crystal; space group; functional; remark; result
Hf4Zr; R-3m; DFT (r2SCAN); -; "elastic constant (C11) 177 GPa; elastic constant (C12) 69.1 GPa; elastic constant (C13) 57.0 GPa; elastic constant (C33) 186 GPa; elastic constant (C44) 37.0 GPa; elastic constant (C14) -17.8 GPa"
CaAgAs; P21/m, #11; DFT (r2SCAN); -; "electrons per atom (filled shells, Ag 4d) 9.9; band centre from the Fermi level (filled shells, Ag 4d) -5.22 eV; electrons per atom (filled shells, As 4s) 1.8; band centre from the Fermi level (filled shells, As 4s) -11.25 eV; electrons per atom (filled shells, As 4p) 4.7; band centre from the Fermi level (filled shells, As 4p) -2.89 eV"
Ca2CuGa2; C2/m, #12; DFT (r2SCAN); metallic, and in good metals electrons carry most of the heat; "bulk over shear modulus 1.96; longitudinal sound speed 4.51 km/s; transverse sound speed 2.49 km/s; mean sound speed 2.77 km/s; Debye temperature 294 K; minimum lattice thermal conductivity 0.67 W/(m K)"
C26H18Br2N2Ni; P-1, #2; r²SCAN+rVV10 shifted to the HSE06 gap; -; "refractive index at long wavelengths 1.85; electronic permittivity 3.44; refractive index at 589 nm 1.91; birefringence at long wavelengths 0.318; birefringence at 589 nm 0.346; Abbe number 20"
Ir2Zn5Ga; Immm, #71; DFT (r2SCAN); -; "reflectance (450 nm) 43 %; reflectance (550 nm) 49 %; reflectance (633 nm) 52 %; reflectance (650 nm) 53 %"
Ag5As; Cmmm, #65; DFT (r2SCAN); -; "mean Bader basin volume (Ag) 17.1 Å³; mean Bader basin volume (As) 19.8 Å³"
RbNaLi6Si2O8; C2/m; DFT (r2SCAN); -; electron effective mass 0.55 m_e
K3NaPu2O9; P-3m1; hybrid DFT (HSE06); -; theoretical band gap 2.84 eV